Simulation summary

* Ni_S in free-standing monolayer 2H-WS₂: rev-vdW-DF2 (remark: not checked against measurements) formation energy when neutral (from fcc Ni and α-S) 3.39 eV
* O_S–V_S complex with both defects in the same S plane of free-standing monolayer 2H-MoS₂: HSE06 (remark: not checked against measurements) neutral formation energy with elemental references O₂ gas and α-sulfur 1.88 eV